We ran r2SCAN meta-GGA on ordered Mg$_{0.25}$Cd$_{0.25}$Hg$_{0.5}$Se (P4mm, tetragonal) and found that its DOS within ~0.2 eV of E$_{F}$ is 0.357 states/eV per atom. When Ti3AlN (Pm-3m) (+3% biaxial strain in the (111) plane) is calculated with GGA-PBEsol, the volume is 14.1 Å3/atom. When ordered Mg$_{0.5}$Zn$_{0.5}$S$_{0.875}$Se$_{0.125}$ (P3m1, trigonal) (biaxially strained by -1.5% in the (10-10) plane) is calculated with HSE06 hybrid DFT, the theoretical minimum direct band gap is 3.137 eV, the energy difference ΔE with respect to the unstrained lattice is 3.368 meV atom⁻¹ and the ⟨σ$_{∥}$⟩ (tension positive) is -1.666 GPa. We ran r2SCAN meta-GGA on Ag1 Cu1 F6 (P312, trigonal) and found that its a is 4.862 Å, its c-axis length is 4.691 Å, its mass density is 4.935 g/cm^3, its mean NN distance is 1.903 Å, its minimum first-shell distance around Cu is 1.882 Å and its longest Cu bond length in the first coordination shell is 1.882 Å.